DFT results

| Formula | Space group | System | Method | Remark | Result |
|---|---|---|---|---|---|
| YAlGeO5 | Pbam | F replacing O (next to 2 Ge), 1 out of 20 | r2SCAN | - | a 7.228 Å; lattice parameter b 8.418 Å; lattice parameter c 5.677 Å; avg. dopant–NN distance (2 neighbors) 2.215 Å; ΔV_atom/V_atom 1.985 % |
| Y4Zn2SnSiN8 | Cm | - | HSE06 | doubtful: it includes the strain energy of another functional's geometry | mixing energy relative to Y2ZnSnN4 and Y2ZnSiN4 in the Pm structure -6.660 meV atom⁻¹ |
| monoclinic tungsten(VI) oxide | P21/c | Lu replacing W (site 2 of 2), 1 out of 8 | PBEsol | - | ΔE_sub 3.69 eV |
| Sc2NiAs | - | (010) slab, thickness t ≈ 9 Å (ordered-cell indices), Pd substitution at the outermost Ni sites | PBEsol | - | average nearest-neighbor distance 2.589 Å; out-of-plane distance between the outermost atoms 7.630 Å; distance from a substituent to the closest unsubstituted atom of the slab 2.562 Å |
| BaFe2Si2(101) surface | I4/mmm | 7.6 Å slab | r2SCAN | - | WF 3.22 eV |
| Mn3P | I-4 | - | PBEsol+DMFT | - | largest persistent d-electron local moment in the paramagnet 0.736 μB; largest instantaneous d-shell magnetic moment 2.157 μB; QP mass enhancement 1.802 |
| RbNaHgF6(11-20) surface | P312 | 8.8 Å slab | HSEsol | - | calculated minimum direct band gap 0.260 eV |
| AgInTe2 (silver indium telluride) | I-42d | Re replacing Ag, 1 out of 10 | mBEEF | doubtful: it includes the strain energy of another functional's geometry | ΔE_sub 4.17 eV |